Calculated properties

Task: estimate the r2SCAN+rVV10 result for polar orthorhombic (Pca21) Hf$_{0.5}$Zr$_{0.5}$O$_2$ with N on 3.12% of the anion sites and compensating vacancies on 1.56% of the O sites (in-plane lattice fixed to the polar phase's (001) plane at 0% biaxial strain, most stable orientation of this phase, one Hf$_{16}$Zr$_{16}$O$_{61}$N$_2$ special quasirandom structure).
Answer: effective coordination number of N 3.8 and mean bond length of N 2.131 Å

Task: estimate the r2SCAN+rVV10 result for wurtzite GaN with Mg on 12.5% of the cation sites and W on 4.17% of the cation sites (stress-free, one quasi-random Ga40Mg6W2N48 cell).
Answer: effective coordination number of N 3.9 and mean bond length of N 1.952 Å